Computed values

Formula; Symmetry; Functional; Result
Nb2O(PO4)2; Cmce, orthorhombic; DFT-r2SCAN; "energy above the hull (EAH) 73 meV/atom; atomization energy per atom 6.05 eV per atom; theoretical density 3.96 g/cm3"
ordered W0.5Mo0.5Cr; P4/mmm, tetragonal; DFT-r2SCAN; "magnetization 0.058 T; spin polarisation P(E_F) -18 %"